Computed values

According to r²SCAN-L, Al3MoTi4 in P4/mmm has a ΔHf of -0.35 eV atom⁻¹.
At the LAK level, Ag2Pt4Se3S3 in P3m1 (remark: doubtful: it includes the strain energy of another functional's geometry) shows a ΔHf of -0.44 eV atom⁻¹.
According to mBEEF, PbZr2KO6 in C2/c (remark: doubtful: it includes the strain energy of another functional's geometry) has a ΔHf of -2.70 eV atom⁻¹.
At the WC level, Ge5C3 in P-4m2 shows a ΔHf of 1.06 eV atom⁻¹.
According to vdW-DF2, Pd2Cu5 in C2/c (remark: doubtful: it includes the strain energy of another functional's geometry) has a ΔHf of 0.01 eV atom⁻¹.
According to RPA@r²SCAN, TiBaH4 in R-3m (remark: doubtful: it includes the strain energy of another functional's geometry) has a ΔHf of -0.21 eV atom⁻¹.
At the hybrid DFT (HSE06) level, Pd9Fe2Hf in P4/mmm (remark: doubtful: it includes the strain energy of another functional's geometry) shows a ΔHf of -0.58 eV atom⁻¹.
At the DFT-PBEsol level, Ga2BAs2Sb in P3m1 shows a ΔHf of 0.06 eV atom⁻¹.
At the MS0 level, SnZnCu2STe3 in Cm (remark: doubtful: it includes the strain energy of another functional's geometry) shows a ΔHf of -0.25 eV atom⁻¹.
At the DFT (r2SCAN) level, Ce2S2Te in P-3m1 shows a ΔHf of -2.17 eV atom⁻¹.
At the DFT-PBEsol level, Ga3B4As4Sb3 in R3m shows a ΔHf of 0.19 eV atom⁻¹.
According to DFT (LDA), Pt2Si in Fm-3m has a ΔHf of -0.71 eV atom⁻¹. Measurements on Pt2Si (I4/mmm) find a formation enthalpy of -213.4 kJ/mol.
At the PET-OMat-S (machine-learned potential) level, Al2AuNi3 in P6/mmm shows a ΔHf of -0.25 eV atom⁻¹.
At the PET-OMat-S (machine-learned potential) level, MnTiVTe4 in Cm (remark: not the ground state) shows a ΔHf of -0.43 eV atom⁻¹.
According to hybrid DFT (HSE06), ZnYSb in P63/mmc (remark: doubtful: it includes the strain energy of another functional's geometry) has a ΔHf of -0.66 eV atom⁻¹.
According to DFT (r2SCAN), InGaAs2 in Fd-3m has a ΔHf of -0.08 eV atom⁻¹.
According to PET-OMat-S (machine-learned potential), Al4CuCo3 in P2/m has a ΔHf of -0.40 eV atom⁻¹.
At the AM05 level, Al2Hg2FeMn3 in Fmmm (remark: doubtful: it includes the strain energy of another functional's geometry) shows a ΔHf of 0.12 eV atom⁻¹.
At the DFT (r2SCAN) level, CuSrSe2 in P4/mmm shows a ΔHf of -1.14 eV atom⁻¹.
At the MACE-MPA-0 (machine-learned potential) level, TaCo4Al3 in P4/mmm shows a ΔHf of -0.50 eV atom⁻¹.
According to OFR2, CaRb2Se2O8 in R-3m has a ΔHf of -1.54 eV atom⁻¹.
At the BLYP level, SnTl2SeTe in P21/m (remark: doubtful: it includes the strain energy of another functional's geometry) shows a ΔHf of -0.36 eV atom⁻¹.
According to rVV10, C16H10ZnN4O2 in P-1 has a ΔHf of -0.17 eV atom⁻¹.
At the DFT-PBEsol level, Ga2CaAsPO7 in R3 shows a ΔHf of -1.99 eV atom⁻¹.